* B27-titanium monoboride, (210) slab: DFT (r2SCAN) surface energy 2.88 J/m²
* Na₄CaSc(PO₄)₃ (R3c), (112̄0) slab: DFT (r2SCAN) surface energy 0.68 J/m²
* Ta₃₆InSi₁₇C₁₈ (P6̄m2), (101̄0) slab: DFT (r2SCAN) surface energy 2.13 J/m²
* La₂IrTa₃O₁₂ (P2₁), (100) slab: DFT (r2SCAN) surface energy 1.41 J/m²